Calculated properties

[GGA-PBEsol] α-cristobalite SiO2(101) slab bearing 4.9 single silanols (≡Si-OH) per square nanometer of surface, band of the rock of CH3 bonded to C (mixed with the C-C stretch of CH3 bonded to C; 2 modes per cell) at the reacting site after the step O-H* + Ru(EtCp)(dmpd) → O-Ru(EtCp)* + Hdmpd (dmpd = 2,4-dimethylpentadienyl), 1.6 nm² cell (remark: not checked against measurements; the product may have lower forms; rough, from few k-points): absolute IR intensity A per cell (E ∥ surface, both directions summed) = 9.3 km/mol
[GGA-PBEsol] otherwise H-passivated (110) surface of Si, band of the Si-H stretch of SiH bonded to Ge and two Si (one mode per cell) at the reacting site after the step SiH3CH3(g) → SiH2CH3* + H* (at two bonded surface atoms (bare Ge and bare Ge)), 1.3 nm² cell (remark: not checked against measurements; the product may have lower forms): integrated IR absorption intensity per cell, polarised along the surface normal = 6.6 km/mol
[rev-vdW-DF2] a-InGaZnO4 with 6.9 surface OH sites per nm², band of the Ga-O stretch of OH bonded to Ga (the lower in wavenumber of 2 such; one mode per cell) at the reacting site before the step O-H* + O-AlCl2* → (O)2AlCl* + HCl (earlier: AlCl3 monomer binds at O-H and loses Cl as HCl), 1.2 nm² cell (remark: not checked against measurements; one small patch, and a learned potential made the glass; other bonds also changed, which the equation doesn't show): integrated IR absorption intensity per cell, polarised along the surface normal = 4.3 km/mol
[rev-vdW-DF2] GaAs(110), with one OH on each top Ga and one H on each top As, band of the Ga-O stretch of OH bonded to Ga (3 modes per cell) at the reacting site after the step O-H* + SiMe3(NMe2) → O-SiMe3* + HNMe2, 1.4 nm² cell (remark: not checked against measurements; the product may have lower forms): integrated IR absorption intensity per cell, polarised along the surface normal = 31 km/mol